Calculated properties

A Ga atom (bonded to 5 O at 1.90 to 1.99 Å) (the lower in coupling of 2 such) in amorphous Ga-Zn-O with Ga:Zn = 5:1 (defect-free, quenched sample 2) was studied in LAK on r²SCAN geometries (remark: such values missed their lab check; a learned potential made the glass), where its quadrupole coupling C_Q of ⁷¹Ga equals -14.3 MHz. Within RPBE, a substitutional cobalt impurity at the ruthenium site (CoRu) in ruthenium monosilicide (RuSi) [Pm-3m] (remark: it's magnetic in only some functionals) is found to have a local magnetic moment of the Co defect atom along the cell's of 0.00 μB.